Simulation summary

* anatase TiO2 (I4_1/amd): DFT-LDA incompressibility 193 GPa; vs expt.: bulk modulus 179 GPa (anatase, isothermal, high-pressure compression)
* ordered Al0.75In0.25N (P-43m): GGA-PBEsol incompressibility 183 GPa
* BiV6Sb3 (R3m): PET-MAD-S 1.6 (machine-learned potential) incompressibility 111 GPa
* ordered Sn0.5Si0.25Ge0.25O2 (P1): SevenNet-l3i5 (machine-learned potential) incompressibility 19 GPa